Computed values

## cubic PdCo₂Se₄ in Fd3̄m, no. 227
r2SCAN results
nearest neighbours (Co–Se): 2.38 Å
nearest neighbours (Pd–Se): 2.43 Å

## trigonal Ba₂BO₃Cl in P3̄m1, no. 164
r2SCAN results
nearest neighbours (B–O): 1.39 Å
nearest neighbours (Ba–O): 2.57 Å
nearest neighbours (Ba–Cl): 3.27 Å

## monoclinic ZnAuCa₃ in C2/m, no. 12
r2SCAN results
nearest neighbours (Zn–Zn): 2.52 Å
nearest neighbours (Ca–Au): 3.06 Å
nearest neighbours (Ca–Zn): 3.06 Å

## monoclinic Nb₅Se₈ in C2/m, no. 12
r2SCAN results
nearest neighbours (Nb–Se): 2.54 Å

## trigonal ordered Ta₀.₅Nb₁.₅CAs in P3m1, no. 156
r2SCAN results
nearest neighbours (Ta–C): 2.21 Å
nearest neighbours (Nb–C): 2.23 Å
nearest neighbours (Ta–As): 2.66 Å
nearest neighbours (Nb–As): 2.67 Å

## monoclinic VSrK₂B₅O₁₂ in P2₁, no. 4
r2SCAN results
nearest neighbours (B–O): 1.34 Å
nearest neighbours (V–O): 1.65 Å
nearest neighbours (Sr–O): 2.48 Å
nearest neighbours (K–O): 2.55 Å

## CaScIn2 in P4/mmm
r2SCAN results
nearest neighbours (Ca–In): 3.24 Å
nearest neighbours (Sc–In): 3.24 Å

## tetragonal Ca₄AsS₂Cl in I4/mmm, no. 139
r2SCAN results
nearest neighbours (Ca–As): 2.81 Å
nearest neighbours (Ca–Cl): 2.89 Å
nearest neighbours (Ca–S): 2.89 Å

## cubic Au₂CuPd in Fm3̄m, no. 225
r2SCAN results
nearest neighbours (Cu–Au): 2.72 Å
nearest neighbours (Pd–Au): 2.72 Å

## monoclinic AuYO₃ in P2₁/m, no. 11
r2SCAN results
nearest neighbours (Au–O): 1.99 Å
nearest neighbours (Y–O): 2.31 Å

## RbAg2VO4 in I-42m
r2SCAN results
nearest neighbours (V–O): 1.73 Å
nearest neighbours (Ag–O): 2.33 Å
nearest neighbours (Rb–O): 2.91 Å

## Na2Zn3SnP4 in Cm
r2SCAN results
nearest neighbours (Zn–P): 2.28 Å
nearest neighbours (Sn–P): 2.50 Å
nearest neighbours (Na–P): 2.96 Å

## tetragonal Al₂Pd₂NiMnTi₂ in P4̄m2, no. 115
r2SCAN results
nearest neighbours (Ni–Al): 2.61 Å
nearest neighbours (Pd–Al): 2.61 Å
nearest neighbours (Ti–Mn): 2.61 Å
nearest neighbours (Ti–Pd): 2.61 Å

## ZrPdPtAu in I-4m2
r2SCAN results
nearest neighbours (Pd–Au): 2.87 Å
nearest neighbours (Zr–Pd): 2.87 Å
nearest neighbours (Zr–Pt): 2.87 Å

## hexagonal Zr₄SnC₂Bi in P6̄m2, no. 187
r2SCAN results
nearest neighbours (Zr–C): 2.32 Å
nearest neighbours (Zr–Sn): 3.11 Å
nearest neighbours (Zr–Bi): 3.14 Å

## Ba4Nd4Zn3PtO15 in P63mc
r2SCAN results
nearest neighbours (Zn–O): 1.92 Å
nearest neighbours (Pt–O): 2.01 Å
nearest neighbours (Nd–O): 2.33 Å
nearest neighbours (Ba–O): 2.73 Å